crystal	symmetry	system	method	nearest-neighbor Ru-O distance (charge state +5) [Å]	nearest-neighbor Ru-O distance (charge state +4) [Å]	nearest-neighbor Ru-O distance (charge state +3) [Å]	nearest-neighbor Ru-O distance (charge state +2) [Å]	nearest-neighbor Ru-O distance (charge state +1) [Å]	nearest-neighbor Ru-O distance (charge state 0) [Å]
ZrSiO4	I41/amd	interstitial Ru	HSE06 hybrid DFT	1.80	1.95	1.98	2.03	2.04	2.01